First-principles data

| compound | space group | system | functional | DOS within ~0.2 eV of EF [states/eV per atom] | spin polarization P close to the Fermi level [%] | highest spin magnetic moment among all atomic sites [μB] |
|---|---|---|---|---|---|---|
| CrLa2N2O2 | P-6m2 | at 3 GPa | DFT (PBEsol) | 0.182 | 44.93 | 1.947 |